DFT results

Formula, Case, Functional, Remark, Result
H-passivated Si(110) surface with one H bonded to each top-layer Si, "band of the bend of SiH bonded to three Si (2 modes per cell) at the reacting site before the step Si-H* + HfCl4 → Si-HfCl3* + HCl, cell area 1.3 nm²", DFT (PBEsol), not checked against measurements, "infrared intensity (per cell, field normal to the surface) 0.9 km/mol"
clean GaN(0001)-2×2 with Ga adatoms, "band of the antisymmetric stretch of H bonded to two Ga (mixed with the symmetric stretch of H bonded to two Ga; one mode per cell) at the reacting site after the step H2(g) → H* + H* (at an adatom and the nearest rest atom (bare Ga and bare Ga)), cell area 1.0 nm²", rev-vdW-DF2, not checked against measurements; the product may have lower forms, "infrared intensity (per cell, field normal to the surface) 11 km/mol"
β-Si₃N₄(0001) functionalized with NH₂ at 6.0/nm² and NH at 6.0/nm², "band of the symmetric N-H stretch of hydrogen-bonded NH2 bonded to two Si (one mode per cell) at the reacting site after the step N-MoCl4* + NH3 → N-MoCl3(NH2)* + HCl (earlier: MoCl5 binds at N-H and loses Cl as HCl; one surface proton had also moved), cell area 1.5 nm²", r2SCAN+rVV10, not checked against measurements; the product may have lower forms, "infrared intensity (per cell, field normal to the surface) 200 km/mol"
"α-Al₂O₃(0001) (hydroxylated, bridging OH: 15.3 nm⁻²)", "band of the O-H stretch of hydrogen-bonded OH bonded to two Al (the 3rd highest in wavenumber of 3 such; one mode per cell) at the reacting site after the step O-H* + MoF6 → O-MoF5* + HF, cell area 1.4 nm²", DFT (PBEsol), "not checked against measurements; the product may have lower forms; rough, from few k-points", "infrared intensity (per cell, summed over both in-plane directions) 710 km/mol"
hydroxylated m-HfO₂(1̄11) with 2.3 terminal and 2.3 bridging OH groups per nm², "band of the skeletal bend at C bonded to Mo and O (mixed with the skeletal bend at Mo bonded to five C and O; skeletal bend at O bonded to C and Hf; the 3rd highest in wavenumber of 3 such; 4 modes per cell) at the reacting site after the step Mo(CO)6 → Mo(CO)5* + CO, cell area 1.3 nm²", DFT (PBEsol), not checked against measurements; the product may have lower forms, "infrared intensity (per cell, field normal to the surface) 2.2 km/mol"
"AlN(0001) with a full mixed monolayer on the first-layer Al atoms (75% OH, 25% H₂O)", "band of the wag of OH2 bonded to Al (the lower in wavenumber of 2 such; one mode per cell), cell area 1.0 nm²", r2SCAN+rVV10, not checked against measurements; the slab has an unscreened polarization field; noisy force constants, "infrared intensity (per cell, field normal to the surface) 30 km/mol"
"SiO₂ (amorphous, surface OH: 4.1 nm⁻²)", "band of the O-H stretch of OH bonded to Si (one mode per cell) at the reacting site after the step O-H* + (O)2HfCl2* → (O)3HfCl* + HCl (earlier: HfCl4 binds at O-H and loses Cl as HCl, then the grafted group loses Cl as HCl to another O-H), cell area 1.5 nm²", DFT (PBEsol), "not checked against measurements; one small patch, and a learned potential made the glass; the product may have lower forms", "infrared intensity (per cell, field normal to the surface) 42 km/mol"
"Ge(100)-(2×1), with one H on each dimer atom", "band of the rock of CH3 bonded to N (the 3rd highest in wavenumber of 3 such; 6 modes per cell) at the reacting site after the step Ge-H* + Hf(NMe2)4 → Ge-Hf(NMe2)3* + HNMe2, 1.3 nm² cell", DFT (PBEsol), not checked against measurements; the product may have lower forms, "infrared intensity (per cell, field normal to the surface) 0.8 km/mol"
uncovered (110) face of tungsten, "band of the up-and-down vibration of H bonded to three W (mixed with the in-plane vibration of H bonded to three W; 2 modes per cell) at the reacting site after the step H2 → H* + H* (H2 dissociates at a bond to H), cell area 1.1 nm²", rev-vdW-DF2, not checked against measurements; the product may have lower forms, "infrared intensity (per cell, field normal to the surface) 0.0 km/mol"
otherwise H-covered 4H-SiC(000-1) with bilayer steps, "band of the Si-H stretch of SiH3 bonded to Si (the lower in wavenumber of 2 such; one mode per cell) at the reacting site after the step SiH4(g) → SiH3* + H* (at an atom of a step's edge and the lower terrace's nearest (bare Si and bare C); with very narrow terraces), 2.6 nm² cell", DFT (PBEsol), "not checked against measurements; the product may have lower forms; rough, from few k-points", "infrared intensity (per cell, summed over both in-plane directions) 1.3 km/mol"
"Si0.5Ge0.5(100), with OH on each dimer's Si and H on its Ge, on alternate sides of the row", "band of the bend of GeH bonded to Ge and two Si (4 modes per cell), 1.2 nm² cell", r2SCAN+rVV10, "not checked against measurements; this method's intensities are noisy on Si and Ge, and weak ones by twofold or more; one random arrangement of the alloy", "infrared intensity (per cell, field normal to the surface) 3.2 km/mol"
amorphous InGaZnO4 with 6.9 OH per nm², "band of the O-H stretch of OH bonded to two Zn (the lower in wavenumber of 2 such; one mode per cell), 1.2 nm² cell", rev-vdW-DF2, "not checked against measurements; one small patch, and a learned potential made the glass", "infrared intensity (per cell, field normal to the surface) 19 km/mol"
diamond (111) slab with every top-layer C capped by a single H, "band of the antisymmetric Mo-O stretch of O bonded to Mo (one mode per cell) at the reacting site after the step C-H* + MoO2Cl2 → C-MoO2Cl* + HCl, cell area 0.9 nm²", DFT (PBEsol), "not checked against measurements; the product may have lower forms; rough, from few k-points", "infrared intensity (per cell, summed over both in-plane directions) 280 km/mol"